Ga dangling bond (backed by two As and one O) with added O near the interface of Al2O3 on cation-terminated In0.5Ga0.5As(001), 0.4 Å deep in In0.5Ga0.5As, from interface 1 at its cation-terminated top (001) face bordering Al2O3 / TASK (remark: one site in one model; shallow levels aren't counted; a lower structure may be missing; the passivant also bonds to other atoms; includes a wider rearrangement of the stack) / stable charge state across the In0.5Ga0.5As band gap: -1 e